compound	symmetry	system	functional	calculated band gap [eV]
Ru2CoCuAl4	P4mm	(110) surface, 8.4 Å film	DFT (PBEsol)	0.0